Calculated properties

amorphous Al2O3 slab terminated by 7.2 F per nm², bis(ethylcyclopentadienyl)ruthenium adsorbed on a full inhibitor layer of aniline (bound by aniline → aniline*; 0.9 per nm²), A = 1.11 nm² per cell
functional: r²SCAN+rVV10
remark: not checked against measurements; one patch of a glass that a learned potential made; the slab has a lower form
molecular ΔE_ads (negative for binding): -0.90 eV